DFT results

When CoC (F-43m) is calculated with r2SCAN+rVV10, the crystallographic density Dx is 6.25 g cm⁻³, the ΔE vs. competing phases is 637 meV atom⁻¹, the cohesive energy is 5.71 eV atom⁻¹ and the total DOS at the Fermi energy is 0.34 per eV per atom.

When the (01-11) surface of Mg3Co2Ru (P-3m1) is calculated with r2SCAN, the E_surf is 1.1 J/m^2.

When Th2BeSi (Pmmm) is calculated with r2SCAN, the calculated band gap Eg is 0.0 eV.

We ran r2SCAN+U on HgFeVO4 (F-43m) and found that its crystallographic density Dx is 4.41 g cm⁻³ and its ΔE vs. competing phases is 70 meV atom⁻¹.